Relaxed structures from a DFT study of an adlayer of dmap on Al-terminated Ni2Al3(10-11)

They can include metastable forms and reference structures, such as a clean host or a free molecule. Learned potentials proposed many of the starting structures, and made any amorphous part.

A slab (Al96C45H108N9Ni48O9), relaxed in rev-vdW-DF2 with the first 80 atoms held:
315
Lattice="14.4624 0 0 -5.5086 13.3723 0 0 0 30" pbc="T T F"
Al 3.022 0.398 6
Al 11.372 2.069 6
Al 5.26 3.741 6
Al -0.852 5.412 6
Al 7.498 7.084 6
Al 1.386 8.755 6
Al 9.737 10.427 6
Al 3.625 12.099 6
Al 5.679 1.039 6.107
Al 8.526 1.554 6.054
Al -0.432 2.711 6.107
Al 2.414 3.226 6.054
Al 7.918 4.382 6.107
Al 10.764 4.897 6.054
Al 1.806 6.054 6.107
Al 4.652 6.569 6.054
Al 10.156 7.725 6.107
Al -1.46 8.24 6.054
Al 4.044 9.397 6.107
Al 6.891 9.912 6.054
Al -2.068 11.068 6.107
Al 0.779 11.583 6.054
Al 6.283 12.74 6.107
Al -5.333 13.255 6.054
Ni 1.365 1.507 7.418
Ni 9.716 3.178 7.418
Ni 3.604 4.85 7.418
Ni -2.508 6.521 7.418
Ni 5.842 8.193 7.418
Ni -0.27 9.864 7.418
Ni 8.081 11.536 7.418
Ni 1.969 13.207 7.418
Ni 10.133 0.478 7.528
Ni 4.022 2.149 7.528
Ni 12.372 3.821 7.528
Ni 6.26 5.492 7.528
Ni 0.148 7.164 7.528
Ni 8.498 8.835 7.528
Ni 2.386 10.507 7.528
Ni -3.725 12.178 7.528
Al 5.819 0.945 8.839
Al -0.292 2.617 8.839
Al 8.058 4.288 8.839
Al 1.946 5.96 8.839
Al 10.296 7.631 8.839
Al 4.184 9.303 8.839
Al -1.928 10.974 8.839
Al 6.423 12.646 8.839
Al 2.973 0.43 8.892
Al 8.477 1.587 8.946
Al 11.324 2.102 8.892
Al 2.365 3.258 8.946
Al 5.212 3.773 8.892
Al 10.716 4.929 8.946
Al -0.9 5.445 8.892
Al 4.604 6.601 8.946
Al 7.45 7.116 8.892
Al -1.508 8.273 8.946
Al 1.338 8.788 8.892
Al 6.843 9.944 8.946
Al 9.689 10.459 8.892
Al 0.73 11.616 8.946
Al 3.577 12.131 8.892
Al -5.381 13.287 8.946
Ni 10.275 0.383 10.257
Ni 4.163 2.054 10.257
Ni 12.514 3.726 10.257
Ni 6.402 5.397 10.257
Ni 0.29 7.069 10.257
Ni 8.64 8.74 10.257
Ni 2.529 10.412 10.257
Ni -3.583 12.083 10.257
Ni 12.932 1.025 10.366
Ni 6.82 2.696 10.366
Ni 0.708 4.368 10.366
Ni 9.058 6.04 10.366
Ni 2.946 7.711 10.366
Ni -3.166 9.383 10.366
Ni 5.185 11.054 10.366
Ni -0.927 12.726 10.366
Al 11.251 2.196 11.639
Al 10.815 4.891 11.64
Al 4.739 6.543 11.639
Al 6.946 9.842 11.59
Al 0.823 11.545 11.646
Al -5.275 13.2 11.595
Al 2.886 0.479 11.681
Al 8.614 1.484 11.703
Al 2.481 3.173 11.677
Al 5.143 3.837 11.658
Al 8.021 4.321 11.743
Al -0.94 5.474 11.743
Al -1.408 8.202 11.659
Al 1.268 8.824 11.711
Al 3.473 12.16 11.681
Al 5.733 0.969 11.804
Al -0.356 2.675 11.779
Al 1.888 5.995 11.763
Al 10.216 7.684 11.83
Al 4.121 9.348 11.79
Al 9.657 10.473 11.774
Al -2.01 11.027 11.821
Al 6.359 12.689 11.756
Al 7.433 7.124 11.911
Ni 6.975 2.558 13.141
Ni 8.036 11.566 13.145
Ni 13.133 0.9 13.167
Ni 1.276 1.616 13.243
Ni 9.604 3.217 13.177
Ni 3.498 4.877 13.172
Ni -2.572 6.555 13.169
Ni 3.146 7.599 13.219
Ni -0.348 9.933 13.244
Ni 5.387 10.941 13.192
Ni 0.89 4.222 13.303
Ni 5.722 8.21 13.301
Ni -0.714 12.553 13.302
Ni 1.92 13.361 13.342
Ni 9.24 5.944 13.415
Ni -2.973 9.263 13.361
Al 11.212 1.797 14.178
Al 5.188 3.59 14.226
Al 7.207 9.663 14.223
Al 3.871 12.422 14.219
Al 3.058 0.418 14.274
Al 11.123 4.578 14.328
Al 1.438 8.769 14.339
Al -4.994 13.055 14.271
Al -0.832 5.373 14.409
Al 4.986 6.268 14.354
Al -1.125 8.004 14.421
Al 1.241 11.377 14.35
Al 7.804 4.381 14.535
Al 2.617 3.102 14.6
Al 1.886 6.052 14.603
Al 9.686 10.421 14.567
Al -0.526 2.592 14.747
Al 4.107 9.505 14.718
Al 6.552 12.622 14.652
Al 5.703 0.905 14.799
Al 10.453 7.562 14.823
Al -1.94 10.999 14.826
Al 8.613 1.672 14.854
Al 7.548 7.107 14.965
O 8.082 3.197 15.947
O 2.549 6.094 16.238
O 11.281 7.377 16.415
H 7.253 9.737 16.412
O 6.864 12.665 16.405
O -0.619 2.116 16.466
O 4.261 9.795 16.483
O 5.675 0.983 16.592
O -1.893 11.099 16.602
H 4.717 12.637 16.612
H 10.691 2.708 16.684
N 2.725 3.18 16.715
H 4.383 4.466 16.671
H 1.788 8.582 16.673
N 9.065 10.737 16.712
H 2.936 12.592 16.715
H 3.152 1.112 16.799
H 11.422 1.075 16.757
H 1.404 1.519 16.806
O 7.635 7.05 16.788
H 4.95 7.559 16.823
H -3.726 9.472 16.795
N 9.305 1.118 16.873
H 4.768 2.711 16.855
H 0.843 4.087 16.864
H 10.926 4.892 16.919
H -3.806 12.081 16.95
H 9.012 12.839 16.861
H -0.597 8.708 17.046
H 9.166 8.689 17.026
H 0.977 11.939 17.007
C 10.619 1.715 17.142
C 4.089 3.522 17.144
H 9.302 5.629 17.107
C 7.672 10.482 17.125
C 3.842 13.051 17.118
C 2.394 1.806 17.182
H -1.319 4.51 17.248
H 5.726 11.14 17.184
C -4.858 11.998 17.246
C 9.764 9.578 17.265
H 2.644 10.813 17.291
C 6.708 11.621 17.34
C 8.251 3.2 17.371
C 1.807 4.125 17.387
C 2.218 5.569 17.487
H 5.296 5.913 17.452
H 0.421 6.787 17.456
C 3.274 9.934 17.508
H 0.363 10.13 17.465
H -1.167 13.089 17.538
H 7.356 1.296 17.566
H 9.199 3.682 17.607
H 7.095 4.948 17.63
C 10.291 5.521 17.565
H 3.068 7.83 17.619
C 2.424 8.703 17.567
C 5.316 0.195 17.731
C 10.909 6.886 17.699
C 5.369 6.987 17.66
C 8.324 1.754 17.76
C -0.653 2.545 17.821
C -0.491 9.531 17.774
C -1.769 10.334 17.799
H 6.194 3.435 17.88
C 6.812 7.371 17.908
H -2.557 9.582 17.858
H 11.892 3.538 18.036
C -1.506 3.767 18.04
C 7.142 3.94 18.048
C 0.815 12.468 17.96
H 0.357 2.8 18.13
H 3.104 5.659 18.142
H 10.135 7.536 18.14
H 6.834 8.458 18.062
H 7.725 9.943 18.085
H 10.743 1.821 18.235
H 4.112 3.65 18.242
C 1.025 6.242 18.193
H -1.531 6.357 18.2
H 3.908 12.824 18.198
H 2.398 1.772 18.286
H -4.925 12.002 18.348
H 1.77 12.835 18.331
H 1.698 3.785 18.432
H 1.771 8.72 18.436
H 9.854 9.66 18.365
H 12.531 0.941 18.457
H -0.203 0.629 18.565
H 10.21 5.043 18.555
H 0.384 5.481 18.648
H 4.765 7.199 18.556
C 13.479 1.383 18.748
C -2.354 6.913 18.658
H -0.288 9.064 18.748
H 4.894 10.625 18.74
H 0.458 11.752 18.697
H 8.619 1.631 18.822
H -2.032 7.96 18.781
H -2.834 11.907 18.794
C 6.764 12.043 18.815
H 4.28 1.676 18.941
C 3.932 10.141 18.897
C 5.203 1.091 18.998
H 6.026 1.821 19
H -1.292 4.226 19.012
H 1.325 6.928 18.99
H 7.326 4 19.131
H 8.227 6.173 19.061
C -2.037 11.2 19.061
H 7.733 12.429 19.137
H 5.994 12.787 19.057
C 7.292 6.72 19.24
H 4.133 9.138 19.333
H 6.573 11.156 19.432
H -1.183 11.815 19.371
H 6.53 5.968 19.551
H 1.272 10.147 19.621
H 6.252 9.173 19.812
N 3.198 10.966 19.873
N 11.824 6.336 19.985
H 9.934 10.939 20.117
N 13.454 1.632 20.185
H 9.908 7.229 20.161
N -2.489 10.399 20.219
N 5.194 0.368 20.282
H 1.073 1.66 20.349
H -0.689 5.584 20.338
H 7.276 0.037 20.368
H 11.368 1.6 20.381
N 7.539 7.611 20.384
C 2.016 10.307 20.405
H 0.346 3.289 20.514
H 3.14 0.633 20.633
H 12.046 3.247 20.56
C 0.198 2.205 20.738
C 10.855 7.159 20.705
C 6.447 8.522 20.668
H 4.934 11.886 20.664
C 12.233 2.169 20.759
C -1.424 6.263 20.788
H -3.237 8.194 20.843
H -0.576 9.725 20.782
C -3.7 10.916 20.84
H -0.932 7.255 20.918
H 5.498 7.988 20.917
H 2.256 9.319 20.868
C 6.468 0.458 20.981
C 4.054 11.329 21.002
C 4.104 0.807 21.137
H 6.735 1.511 21.24
C -1.449 10.224 21.222
H 1.558 10.943 21.175
H -3.579 11.942 21.258
H 4.168 1.888 21.404
H 8.512 6.015 21.368
H 6.712 9.157 21.528
C 7.748 6.777 21.564
H 4.401 10.441 21.578
H 10.663 6.71 21.69
H -4.005 10.252 21.665
H -1.107 11.186 21.665
H 3.486 11.971 21.692
H 0.192 2.1 21.835
H -1.674 5.875 21.788
H 12.264 2.035 21.853
H 6.81 6.25 21.857
H 0.908 13.254 21.918
H -1.822 9.584 22.036
H 4.103 0.227 22.072
H 8.076 7.397 22.413

A slab (Al96C45H108N9Ni48O9), relaxed in rev-vdW-DF2 with the first 80 atoms held:
315
Lattice="14.4624 0 0 -5.5086 13.3723 0 0 0 30" pbc="T T F"
Al 3.022 0.398 6
Al 11.372 2.069 6
Al 5.26 3.741 6
Al -0.852 5.412 6
Al 7.498 7.084 6
Al 1.386 8.755 6
Al 9.737 10.427 6
Al 3.625 12.099 6
Al 5.679 1.039 6.107
Al 8.526 1.554 6.054
Al -0.432 2.711 6.107
Al 2.414 3.226 6.054
Al 7.918 4.382 6.107
Al 10.764 4.897 6.054
Al 1.806 6.054 6.107
Al 4.652 6.569 6.054
Al 10.156 7.725 6.107
Al -1.46 8.24 6.054
Al 4.044 9.397 6.107
Al 6.891 9.912 6.054
Al -2.068 11.068 6.107
Al 0.779 11.583 6.054
Al 6.283 12.74 6.107
Al -5.333 13.255 6.054
Ni 1.365 1.507 7.418
Ni 9.716 3.178 7.418
Ni 3.604 4.85 7.418
Ni -2.508 6.521 7.418
Ni 5.842 8.193 7.418
Ni -0.27 9.864 7.418
Ni 8.081 11.536 7.418
Ni 1.969 13.207 7.418
Ni 10.133 0.478 7.528
Ni 4.022 2.149 7.528
Ni 12.372 3.821 7.528
Ni 6.26 5.492 7.528
Ni 0.148 7.164 7.528
Ni 8.498 8.835 7.528
Ni 2.386 10.507 7.528
Ni -3.725 12.178 7.528
Al 5.819 0.945 8.839
Al -0.292 2.617 8.839
Al 8.058 4.288 8.839
Al 1.946 5.96 8.839
Al 10.296 7.631 8.839
Al 4.184 9.303 8.839
Al -1.928 10.974 8.839
Al 6.423 12.646 8.839
Al 2.973 0.43 8.892
Al 8.477 1.587 8.946
Al 11.324 2.102 8.892
Al 2.365 3.258 8.946
Al 5.212 3.773 8.892
Al 10.716 4.929 8.946
Al -0.9 5.445 8.892
Al 4.604 6.601 8.946
Al 7.45 7.116 8.892
Al -1.508 8.273 8.946
Al 1.338 8.788 8.892
Al 6.843 9.944 8.946
Al 9.689 10.459 8.892
Al 0.73 11.616 8.946
Al 3.577 12.131 8.892
Al -5.381 13.287 8.946
Ni 10.275 0.383 10.257
Ni 4.163 2.054 10.257
Ni 12.514 3.726 10.257
Ni 6.402 5.397 10.257
Ni 0.29 7.069 10.257
Ni 8.64 8.74 10.257
Ni 2.529 10.412 10.257
Ni -3.583 12.083 10.257
Ni 12.932 1.025 10.366
Ni 6.82 2.696 10.366
Ni 0.708 4.368 10.366
Ni 9.058 6.04 10.366
Ni 2.946 7.711 10.366
Ni -3.166 9.383 10.366
Ni 5.185 11.054 10.366
Ni -0.927 12.726 10.366
Al 11.252 2.196 11.645
Al 10.817 4.889 11.641
Al 4.739 6.546 11.628
Al 6.95 9.85 11.585
Al -5.27 13.209 11.599
Al 2.89 0.478 11.689
Al 8.614 1.482 11.706
Al 2.478 3.171 11.677
Al 5.141 3.838 11.655
Al 8.024 4.319 11.74
Al -0.938 5.474 11.746
Al -1.404 8.203 11.654
Al 1.273 8.822 11.715
Al 0.827 11.546 11.65
Al 3.475 12.159 11.685
Al 5.732 0.972 11.811
Al -0.362 2.677 11.792
Al 1.89 5.99 11.755
Al 10.222 7.686 11.826
Al 4.124 9.348 11.788
Al 9.66 10.478 11.771
Al -2.003 11.031 11.82
Al 6.359 12.693 11.758
Al 7.435 7.127 11.887
Ni 6.978 2.562 13.14
Ni 8.045 11.582 13.142
Ni 13.133 0.898 13.181
Ni 9.6 3.215 13.19
Ni 3.493 4.878 13.168
Ni -2.571 6.551 13.172
Ni 3.15 7.597 13.207
Ni -0.334 9.932 13.236
Ni 5.391 10.941 13.187
Ni 1.283 1.621 13.257
Ni 0.889 4.216 13.307
Ni 5.747 8.213 13.282
Ni -2.955 9.269 13.347
Ni -0.705 12.562 13.308
Ni 9.241 5.951 13.403
Ni 1.919 13.368 13.36
Al 11.208 1.791 14.185
Al 5.192 3.591 14.221
Al 7.226 9.686 14.214
Al 3.872 12.42 14.224
Al 3.063 0.418 14.285
Al 11.105 4.584 14.334
Al 4.987 6.271 14.325
Al 1.462 8.787 14.346
Al -4.995 13.07 14.287
Al -0.848 5.337 14.411
Al -1.096 7.986 14.402
Al 1.236 11.385 14.367
Al 7.801 4.388 14.533
Al 2.628 3.116 14.603
Al 1.862 6.063 14.585
Al 9.718 10.453 14.556
Al 4.156 9.454 14.712
Al 6.55 12.61 14.666
Al 5.707 0.904 14.842
Al -0.515 2.542 14.802
Al 10.46 7.593 14.81
Al -1.908 10.996 14.819
Al 8.599 1.693 14.865
Al 7.537 7.122 14.873
O 7.992 3.217 15.976
O 2.467 6.12 16.234
O 11.28 7.44 16.411
H 7.392 9.738 16.375
O 6.843 12.621 16.422
O -0.616 1.99 16.519
O 4.364 9.683 16.467
O 5.703 0.989 16.64
H 4.37 4.617 16.638
O -1.818 11.062 16.593
H 4.691 12.632 16.614
H 10.798 2.687 16.685
N 2.786 3.236 16.71
O 7.534 7.079 16.678
N 9.12 10.825 16.742
H 11.456 1.026 16.794
H 3.301 1.19 16.788
H 1.538 1.523 16.829
H 1.945 8.438 16.776
H -3.593 9.692 16.79
H 2.908 12.642 16.789
N 9.338 1.151 16.878
H 4.865 2.888 16.851
H 0.853 4.013 16.856
H 10.96 4.956 16.865
H 9.319 5.697 16.943
H 4.804 6.834 16.953
H -0.29 8.7 16.962
H 9.355 8.787 16.979
H -3.795 12.213 17.009
H 9 12.93 16.956
C 4.135 3.662 17.122
C 7.742 10.478 17.128
C 3.842 13.087 17.134
C 10.673 1.704 17.156
C 2.523 1.851 17.186
H -1.261 4.412 17.2
H 2.738 10.714 17.234
H 5.754 11.034 17.162
H 1.093 12 17.185
C 9.891 9.702 17.254
C 6.71 11.556 17.341
C -4.845 12.091 17.306
C 8.319 3.242 17.375
C 1.809 4.122 17.381
H 0.066 6.253 17.355
H 0.536 10.204 17.388
H 9.314 3.67 17.483
C 2.119 5.593 17.475
C 10.272 5.574 17.471
C 3.398 9.864 17.497
H 7.395 1.36 17.584
H 6.367 8.561 17.559
H -1.14 13.135 17.646
C 10.902 6.925 17.684
C 6.695 7.524 17.738
C 2.555 8.648 17.666
H -2.326 9.381 17.709
C -0.271 9.534 17.684
C -1.612 10.213 17.721
C 5.347 0.248 17.812
C 8.373 1.802 17.772
H 7.346 5.073 17.777
H 3.187 7.779 17.834
C -0.607 2.466 17.861
C 5.403 6.741 17.873
C -1.414 3.728 18.049
H 0.422 2.687 18.128
H 11.979 3.527 18.139
H 5.56 5.685 18.094
C 0.867 6.201 18.109
H 7.791 9.904 18.067
C 0.857 12.537 18.114
H 10.786 1.824 18.25
H 6.352 3.637 18.162
H 4.152 3.811 18.217
C 7.36 4.06 18.186
H 2.971 5.744 18.169
H 10.152 7.579 18.162
H 3.96 12.901 18.215
H 2.549 1.823 18.288
H 1.718 3.774 18.425
H 10.097 5.053 18.419
H -1.784 5.976 18.443
H 9.977 9.752 18.357
H -4.891 12.056 18.412
H 1.029 7.199 18.504
H -1.729 7.737 18.457
H 1.894 8.807 18.518
H 1.776 12.96 18.527
H 12.536 0.932 18.601
C -2.375 6.877 18.653
H 4.818 7.182 18.692
H -0.048 9.108 18.671
H 8.678 1.676 18.831
H 4.541 11.163 18.791
H 0.497 11.816 18.849
C 6.732 11.958 18.818
H -0.209 0.639 18.942
C 13.46 1.417 18.902
H 4.564 2.008 18.878
H 0.52 5.572 18.941
H 8.393 8.161 18.893
C 4.063 10.187 18.854
C 5.271 1.184 19.046
H -1.118 4.229 18.976
C 7.527 7.502 19.039
C -1.932 10.964 19.032
H -2.973 11.308 18.965
H 4.865 9.45 19.056
H 7.705 12.327 19.148
H 5.972 12.715 19.052
H 6.257 1.649 19.177
H 7.695 4.107 19.237
H 7.944 6.488 19.187
H -1.323 11.866 19.152
H 6.502 11.068 19.419
H 2.878 0.321 19.849
N 3.103 10.237 19.978
H 9.833 6.046 20.147
N -2.724 6.96 20.084
N 13.262 2.011 20.229
H 0.541 3.209 20.211
N 6.803 7.949 20.239
H 3.041 8.138 20.223
N -1.791 10.107 20.221
H 3.167 12.333 20.191
N 4.929 0.487 20.292
H 11.189 4.9 20.449
H 5.677 6.17 20.426
H -3.837 9.681 20.432
H 0.291 10.41 20.427
H -0.814 7.716 20.498
H 7.972 9.685 20.497
C 10.828 5.947 20.598
C 3.537 0.669 20.659
H 11.576 0.847 20.713
C 0.047 2.448 20.833
H -0.978 5.957 20.837
C 3.16 9.05 20.824
C 3.271 11.425 20.802
H 3.29 1.736 20.875
C -1.499 6.944 20.871
H 0.763 1.605 20.977
C 6.309 6.831 21.033
C -2.996 10.06 21.029
C -0.627 10.426 21.035
H 6.853 0.633 21.123
C 12.556 1.117 21.133
C 7.616 8.822 21.078
H 13.113 0.174 21.344
H 4.26 11.463 21.318
C 5.809 0.85 21.391
H 4.127 8.972 21.37
H 7.14 6.219 21.455
H 8.505 8.305 21.506
H -3.275 11.056 21.453
H -0.694 11.426 21.518
H 3.301 0.076 21.556
H 2.345 9.082 21.564
H 2.487 11.451 21.576
H 5.735 1.929 21.666
H 10.711 6.105 21.682
H -0.154 2.9 21.816
H -0.52 9.67 21.83
H -1.73 7.158 21.927
H 5.704 7.207 21.872
H 7.008 9.203 21.913
H -2.856 9.362 21.868
H 12.387 1.63 22.092
H 5.556 0.257 22.283

A slab (Al96C45H108N9Ni48O9), relaxed in rev-vdW-DF2 with the first 80 atoms held:
315
Lattice="14.4624 0 0 -5.5086 13.3723 0 0 0 30" pbc="T T F"
Al 3.022 0.398 6
Al 11.372 2.069 6
Al 5.26 3.741 6
Al -0.852 5.412 6
Al 7.498 7.084 6
Al 1.386 8.755 6
Al 9.737 10.427 6
Al 3.625 12.099 6
Al 5.679 1.039 6.107
Al 8.526 1.554 6.054
Al -0.432 2.711 6.107
Al 2.414 3.226 6.054
Al 7.918 4.382 6.107
Al 10.764 4.897 6.054
Al 1.806 6.054 6.107
Al 4.652 6.569 6.054
Al 10.156 7.725 6.107
Al -1.46 8.24 6.054
Al 4.044 9.397 6.107
Al 6.891 9.912 6.054
Al -2.068 11.068 6.107
Al 0.779 11.583 6.054
Al 6.283 12.74 6.107
Al -5.333 13.255 6.054
Ni 1.365 1.507 7.418
Ni 9.716 3.178 7.418
Ni 3.604 4.85 7.418
Ni -2.508 6.521 7.418
Ni 5.842 8.193 7.418
Ni -0.27 9.864 7.418
Ni 8.081 11.536 7.418
Ni 1.969 13.207 7.418
Ni 10.133 0.478 7.528
Ni 4.022 2.149 7.528
Ni 12.372 3.821 7.528
Ni 6.26 5.492 7.528
Ni 0.148 7.164 7.528
Ni 8.498 8.835 7.528
Ni 2.386 10.507 7.528
Ni -3.725 12.178 7.528
Al 5.819 0.945 8.839
Al -0.292 2.617 8.839
Al 8.058 4.288 8.839
Al 1.946 5.96 8.839
Al 10.296 7.631 8.839
Al 4.184 9.303 8.839
Al -1.928 10.974 8.839
Al 6.423 12.646 8.839
Al 2.973 0.43 8.892
Al 8.477 1.587 8.946
Al 11.324 2.102 8.892
Al 2.365 3.258 8.946
Al 5.212 3.773 8.892
Al 10.716 4.929 8.946
Al -0.9 5.445 8.892
Al 4.604 6.601 8.946
Al 7.45 7.116 8.892
Al -1.508 8.273 8.946
Al 1.338 8.788 8.892
Al 6.843 9.944 8.946
Al 9.689 10.459 8.892
Al 0.73 11.616 8.946
Al 3.577 12.131 8.892
Al -5.381 13.287 8.946
Ni 10.275 0.383 10.257
Ni 4.163 2.054 10.257
Ni 12.514 3.726 10.257
Ni 6.402 5.397 10.257
Ni 0.29 7.069 10.257
Ni 8.64 8.74 10.257
Ni 2.529 10.412 10.257
Ni -3.583 12.083 10.257
Ni 12.932 1.025 10.366
Ni 6.82 2.696 10.366
Ni 0.708 4.368 10.366
Ni 9.058 6.04 10.366
Ni 2.946 7.711 10.366
Ni -3.166 9.383 10.366
Ni 5.185 11.054 10.366
Ni -0.927 12.726 10.366
Al 4.712 6.523 11.648
Al -1.411 8.176 11.614
Al 9.617 10.531 11.645
Al 0.822 11.55 11.626
Al -5.283 13.237 11.646
Al 2.873 0.483 11.681
Al 8.612 1.51 11.694
Al 11.259 2.19 11.66
Al 2.475 3.186 11.698
Al 5.141 3.818 11.687
Al 10.788 4.872 11.652
Al -0.954 5.47 11.726
Al 7.35 7.169 11.677
Al 1.263 8.836 11.686
Al 6.973 9.868 11.683
Al 3.467 12.179 11.661
Al 5.738 0.968 11.777
Al -0.383 2.689 11.827
Al 1.875 6.004 11.781
Al 4.135 9.364 11.786
Al -2.009 11.013 11.772
Al 6.357 12.704 11.807
Al 7.933 4.387 11.925
Al 10.187 7.649 11.854
Ni 6.937 2.522 13.136
Ni 9.608 3.189 13.18
Ni 3.528 4.927 13.218
Ni -2.567 6.519 13.198
Ni 3.16 7.611 13.206
Ni -0.356 9.959 13.207
Ni 8.038 11.551 13.209
Ni -0.766 12.59 13.231
Ni 13.153 0.909 13.288
Ni 1.216 1.642 13.313
Ni 0.903 4.256 13.295
Ni 5.781 8.286 13.267
Ni -2.919 9.201 13.261
Ni 5.424 10.921 13.295
Ni 1.914 13.36 13.318
Ni 9.314 5.793 13.558
Al 11.145 1.718 14.19
Al 9.694 10.188 14.215
Al 3.852 12.383 14.2
Al 3.047 0.502 14.263
Al 5.312 3.724 14.269
Al 11.211 4.463 14.336
Al 7.633 7.232 14.274
Al -1.067 8.003 14.316
Al 1.446 8.807 14.297
Al 1.19 11.409 14.302
Al -4.942 12.98 14.347
Al -0.792 5.393 14.371
Al 4.997 6.385 14.417
Al 2.622 3.162 14.572
Al 1.913 6.103 14.659
Al 4.099 9.393 14.705
Al 7.116 9.818 14.662
Al -2.102 11.086 14.671
Al 6.572 12.634 14.737
Al 5.657 0.917 14.769
Al 8.542 1.701 14.814
Al 10.457 7.528 14.823
Al -0.766 2.676 15.012
Al 8.282 4.939 15.634
O 8.139 3.13 16.047
O 2.396 6.31 16.357
O -2.246 11.267 16.436
O 4.292 9.146 16.459
O 6.773 12.738 16.483
O 5.455 0.827 16.561
H 4.628 2.884 16.63
O 10.69 7.554 16.569
H -1.357 8.558 16.594
H 9.268 11.048 16.609
H 2.874 12.311 16.562
H 4.682 12.397 16.57
H 3.108 1.273 16.676
N 2.626 3.329 16.661
H 4.286 4.645 16.687
H 12.287 5.242 16.674
H 8.023 7.75 16.71
H 9.56 9.267 16.691
H 1.741 10.044 16.74
H 0.704 11.785 16.73
N 9.186 0.873 16.767
H 11.319 1.026 16.758
O -0.965 2.517 16.82
H 10.42 2.58 16.777
H 0.746 4.265 16.802
N 7.53 9.814 16.764
H 1.356 1.637 16.878
H 6.268 8.134 16.915
H -0.239 9.895 16.857
H -1.336 6.768 16.98
C 3.757 12.803 16.994
C 10.435 1.546 17.138
C 2.375 1.949 17.137
C 3.992 3.657 17.061
H 1.938 8.316 17.1
C 8.948 10.097 17.059
C 7.292 8.421 17.179
O 8.288 5.51 17.323
C -1.076 9.357 17.299
H -3.178 9.678 17.349
H 7.221 0.89 17.378
C 1.687 4.243 17.368
C -2.061 6.064 17.401
H 5.662 10.549 17.353
H 5.979 2.523 17.529
C 8.014 2.856 17.463
H 6.396 4.249 17.545
C 2.121 9.329 17.479
C -2.274 10.288 17.471
H -1.412 12.989 17.527
C 2.188 5.658 17.578
C 3.607 9.543 17.638
H -3.933 12.566 17.64
C 8.152 1.378 17.656
C 11.073 6.736 17.67
C 6.704 10.653 17.664
C 7.084 12.107 17.696
C -0.389 13.363 17.678
H 10.313 5.951 17.806
H 3.788 10.618 17.82
C 0.541 12.167 17.752
C 6.654 3.265 17.93
H 8.166 12.215 17.858
H 8.831 3.384 17.959
H 11.394 3.822 18.026
H 5.999 6.395 17.999
H 0.319 6.697 17.965
H 3.156 5.627 18.121
H 3.771 12.6 18.079
H 10.482 1.555 18.233
H 2.52 1.917 18.229
C -1.013 3.032 18.16
H 4.083 3.637 18.163
H -0.458 3.979 18.194
H -0.734 8.864 18.222
H 9.114 10.17 18.151
H 1.512 12.416 18.193
H -1.642 5.632 18.309
H 7.437 8.364 18.269
H 0.115 11.349 18.337
H 1.505 3.801 18.357
H 1.567 9.471 18.417
C 1.21 6.377 18.514
H 5.189 8.476 18.632
H 8.401 1.152 18.715
C 8.004 5.854 18.68
H 6.803 10.243 18.686
C -3.962 12.624 18.738
H 4.576 1.727 18.824
H 0.701 1.871 18.773
C 12.077 3.371 18.753
H -2.623 8.392 18.827
H 11.853 0.382 18.95
C 6.501 6.11 18.934
H 8.522 6.81 18.876
C 11.074 7.618 18.936
C 4.193 8.847 18.886
C -2.336 10.862 18.905
C 5.152 0.812 18.999
H 13.629 1.058 18.951
H 6.558 3.259 19.022
H 1.667 7.26 18.971
H 10.105 8.139 18.962
C 6.408 12.667 18.964
H 2.276 0.017 19.07
C -0.327 2.015 19.109
H -1.601 11.664 19.059
H 5.407 12.245 19.129
H -4.955 12.946 19.071
H 6.188 1.125 19.229
H 11.593 2.505 19.213
H 3.585 7.954 19.168
H 5.969 5.245 19.341
H 0.905 5.707 19.332
N -3.661 11.33 19.331
H 9.717 4.843 19.479
H 8.243 3.859 19.649
H 12.22 4.107 19.561
H 6.382 6.934 19.649
H -2.053 10.049 19.591
C 8.645 4.884 19.721
H 2.564 10.848 19.773
H 7.021 12.37 19.831
H -1.159 6.445 19.895
N 4.35 9.758 20.025
N 4.583 0.178 20.196
N 11.265 6.938 20.234
H 0.405 11.909 20.313
H 1.442 3.49 20.419
N -0.252 2.257 20.549
C 3.09 10.266 20.542
H 3.213 1.736 20.577
C -1.798 6.917 20.648
H 6.133 8.877 20.708
H -0.053 4.381 20.849
H -1.398 7.944 20.83
C -3.744 11.461 20.782
H 2.405 9.455 20.89
C 0.038 12.74 20.928
H 12.537 1.093 21.046
C 0.493 3.418 20.974
H 9.448 7.664 21.031
C 4.027 1.194 21.083
N 8.553 5.289 21.133
C 5.132 9.142 21.083
H -4.776 11.729 21.065
H -3.068 12.245 21.182
C 10.515 7.629 21.282
H -3.491 10.509 21.265
H 0.92 13.337 21.262
H 4.791 1.935 21.416
C 13.064 1.992 21.393
H 12.326 2.823 21.448
H 10.584 4.85 21.436
H 6.46 5.586 21.362
H 10.894 8.658 21.444
H 3.287 10.934 21.394
H 4.661 8.215 21.489
H 6.999 3.899 21.643
H -1.698 6.349 21.587
H 9.482 3.482 21.818
C 7.275 4.975 21.762
H -0.444 12.311 21.819
C 9.607 4.591 21.865
H 5.256 9.852 21.914
H 3.604 0.717 21.979
H 0.74 3.325 22.045
H 10.617 7.085 22.232
H 13.414 1.802 22.423
H 7.349 5.183 22.84
H 9.587 4.886 22.925
